Formula  Case  Functional  Remark  Transition-state energy relative to the gas-phase reactant [eV]
HCHO* → HCO* + H* on Ru(0001) with 1.9 nm⁻² of preadsorbed 1,3-cyclohexadiene  1.59 nm² cell, chd: 1,3-cyclohexadiene  rev-vdW-DF2  this method missed its lab check on clean surfaces' barriers; any barrier to entering the layer is left out  -1.36